Calculated properties

## GaAs (F-43m) with S on 3.7% of the As sites (8.1×10²⁰ cm⁻³), periodic array of neutral dopants, at the undoped r2SCAN lattice, site symmetry -43m
DFT (r2SCAN) results
remark: not checked against measurements
interatomic distance from S averaged over its first nearest neighbors (1NN): 2.479 angstrom
S off-center displacement: 0.00 angstrom
average nearest-neighbor distance of the replaced atom in the undoped crystal: 2.454 angstrom

## the reaction SiF2N(CH3)2* → N(CH3)2* + SiF2* on Si-terminated PtSi(011) (axes b < a < c)
r2SCAN+rVV10//rev-vdW-DF2 results
remark: the same calculation in rev-vdW-DF2 missed its lab check
activation energy from the adsorbed reactant: 0.76 eV

## gas-phase dissociative ionization e⁻ + SiCl2(PMe3) → SiCl2⁺ + PMe3 + 2 e⁻
ωB97M-V//ωB97X-D3(BJ) results
remark: not checked against measurements
thermodynamic threshold energy at 0 K: 10.65 eV

## the reaction MoF5* → MoF4* + F* on Si-terminated Mo3Si(110)
harmonic transition-state theory on rev-vdW-DF2 results
remark: this method missed its lab check on barriers; further bonds break past the saddle
200 °C forward rate constant, log10(k/s⁻¹): 11.0
300 °C forward rate constant, log10(k/s⁻¹): 11.4
400 °C forward rate constant, log10(k/s⁻¹): 11.7
log10 of the reactive sticking probability at 300 °C: 0.0

## amorphous indium gallium zinc oxide with an atomic ratio of In:Ga:Zn = 1:2:1, O atom (bonded to 3 Ga; 2.48 Å from the defect) at interstitial H (charge -1; as H on metal; nearest metals Ga at 1.5 Å, Ga at 2.7 Å, In at 2.8 Å, Ga at 3.0 Å and Ga at 3.0 Å)
LAK on r2SCAN geometries results
remark: such values missed their lab check; a learned potential made the glass; usually not the lowest form at this charge; includes a lasting rearrangement of the glass
¹⁷O NMR quadrupolar coupling parameter C_Q: 6.26 MHz

## wurtzite CoO(0001) with 5.7 bridging OH per nm² (a model of cobalt's native oxide), bis(ethylcyclopentadienyl)ruthenium adsorbed on a full inhibitor layer of acetylacetone (enol) (bound by Hacac + OH* → C5H7O2* + H2O; 2.8 per nm²), less one molecule per cell,, 1.40 nm² cell
transition-state theory on HSE06-D3(BJ)//r2SCAN+rVV10 results
remark: not checked against measurements; with estimated vibrations
Arrhenius activation energy for molecular desorption (250 °C): 0.76 eV
log10 of the first-order rate constant for molecular desorption in s⁻¹ at 150 °C: 9.1
log10 of the first-order rate constant for molecular desorption in s⁻¹ at 250 °C: 10.9
log10 of the first-order rate constant for molecular desorption in s⁻¹ at 350 °C: 12.1

## amorphous Si3N4 surface with 4.3 NH2 nm⁻² and 4.3 NH nm⁻², reaction N-H* + Ru(tmm)(CO)3 → N-Ru(CO)3(tmm·H)* (Ru(tmm)(CO)3 = tricarbonyl(trimethylenemethane)ruthenium) at a full inhibitor layer of benzenethiol (bound by PhSH + NH2* → C6H5S* + NH3; 3.4 per nm²), surface cell area 1.16 nm², p = 10 Pa
transition-state theory on HSE06-D3(BJ)//r2SCAN+rVV10 results
remark: not checked against measurements; from a constrained structure, not a true saddle; its edge-sharing tetrahedra may be unusually reactive; one patch of a glass that a learned potential made; the slab has a lower form; with estimated vibrations
log10[k(250 °C)/s⁻¹] for the adsorbed precursor state reacting: -27.1

## (110) surface of ZnF2, ligand transfer F* + Al(CH3)3 → CH3* + AlF(CH3)2, which hands CH3 to a top Zn atom (originally bonded to 5 F), A = 1.65 nm² per surface cell
r2SCAN+rVV10 results
bond length of the newly formed C–Zn bond in the product state: 1.95 angstrom